Relaxed structures from a DFT study of Mo on Ti's site in SrTiO3 (I4/mcm)

They can include metastable forms, forms that only their symmetry keeps from distorting, and reference structures, such as a clean host or a free molecule. Many lattices were held, and may come from another functional. Learned potentials proposed many of the starting structures, and made any amorphous part.

A supercell with the defect (1 Mo, 78 O, 26 Sr and 25 Ti atoms, net moment 2 μB), relaxed in HSE06:
130
Lattice="11.0356 -5.5178 0 8.2767 8.2767 3.913 -2.7588 2.759 11.7386" pbc="T T T"
O 11.041 -0.01 1.945
O 8.277 -2.742 1.95
Sr 11.031 -2.731 1.976
Sr 2.789 -0.006 1.968
O 5.515 -0.003 1.952
Sr 8.275 0.003 1.964
O 2.768 2.777 1.96
Sr 5.524 2.752 1.956
O 9.595 -4.194 3.925
Ti 8.274 -2.773 3.938
O 4.209 -1.437 3.92
O 9.728 -1.436 3.908
O 6.963 -1.301 3.914
O 12.486 -1.302 3.911
Ti 5.526 -0.014 3.932
Ti 11.038 -0.014 3.936
O 4.072 1.326 3.901
O 9.593 1.323 3.903
O 15.116 1.318 3.909
O 1.326 1.459 3.931
O 6.835 1.459 3.906
O 12.355 1.457 3.895
Ti 2.754 2.735 3.915
Ti 8.283 2.743 3.904
Ti 13.795 2.741 3.908
O 4.216 4.083 3.926
O 9.733 4.079 3.924
O 15.26 4.072 3.911
O 6.973 4.227 3.92
O 12.494 4.214 3.922
Ti 5.506 5.486 3.904
Ti 11.054 5.494 3.889
O 9.593 6.815 3.912
O 6.818 6.97 3.907
O 8.274 -2.758 5.849
Sr 11.038 -2.757 5.873
Sr 2.763 -0.001 5.87
O 5.513 0.022 5.856
Sr 8.277 0.003 5.875
O 11.047 0.018 5.851
Sr 13.791 -0.007 5.873
Sr 5.522 2.747 5.872
O 2.768 2.766 5.873
O 8.282 2.762 5.87
Sr 11.036 2.752 5.871
O 13.807 2.753 5.865
Sr 16.52 2.76 5.883
O 5.523 5.525 5.884
Sr 8.278 5.483 5.876
O 11.046 5.521 5.887
Sr 13.792 5.517 5.875
O 8.283 8.267 5.936
Ti 8.275 -2.749 7.838
O 6.83 -1.439 7.793
O 9.6 -1.31 7.788
Ti 5.516 -0.007 7.848
Ti 11.03 -0.003 7.847
O 1.448 1.316 7.838
O 6.967 1.318 7.822
O 12.487 1.317 7.815
O 4.201 1.448 7.823
O 9.725 1.442 7.824
O 15.25 1.443 7.834
Ti 2.768 2.757 7.824
Ti 8.269 2.758 7.828
Ti 13.772 2.76 7.831
O 1.317 4.076 7.814
O 6.843 4.076 7.825
O 12.366 4.072 7.827
O 4.08 4.203 7.835
O 9.602 4.204 7.827
O 15.119 4.206 7.811
Ti 5.51 5.524 7.809
Ti 11.022 5.524 7.806
Ti 8.268 8.268 7.813
O 6.965 6.831 7.861
O 9.737 6.959 7.857
O 8.279 -2.748 9.714
Sr 2.759 0 9.777
O 5.519 0 9.762
Sr 8.272 0.036 9.777
O 11.041 -0.007 9.764
Sr 0.034 2.758 9.767
O 2.757 2.768 9.783
Sr 5.513 2.766 9.783
O 8.284 2.758 9.778
Sr 11.027 2.773 9.781
O 13.797 2.754 9.776
Sr 2.761 5.525 9.78
O 5.518 5.502 9.797
Sr 8.271 5.517 9.778
O 11.053 5.5 9.793
Sr 13.785 5.52 9.782
Sr 5.513 8.276 9.778
O 8.291 8.279 9.801
O 9.743 -1.449 11.743
O 6.969 -1.293 11.739
O 4.071 1.308 11.728
O 9.592 1.294 11.729
O 6.834 1.445 11.724
O 12.348 1.438 11.722
O 1.305 1.453 11.739
Mo -2.757 2.76 11.738
Ti 2.749 2.772 11.746
Ti 13.792 2.787 11.74
O 9.732 4.064 11.742
O 15.24 4.062 11.719
O 1.447 4.203 11.74
O 6.973 4.198 11.745
O 12.494 4.194 11.748
Ti 5.503 5.528 11.72
Ti 11.014 5.528 11.722
O 4.08 6.823 11.738
O 9.603 6.821 11.737
O 6.838 6.959 11.741
O 12.359 6.96 11.729
Ti 8.266 8.29 11.714
O 6.97 9.715 11.726
Ti 5.492 0.016 11.764
Ti 11.046 0.034 11.752
Ti 8.259 2.771 11.752
O 4.21 4.067 11.753
O 13.795 2.743 13.688
Sr 11.028 2.766 13.697
O 5.524 5.532 13.703
Sr 8.274 5.514 13.688
O 11.05 5.524 13.697
Sr 13.763 5.525 13.686
Sr 5.521 8.248 13.676
O 8.287 8.265 13.699
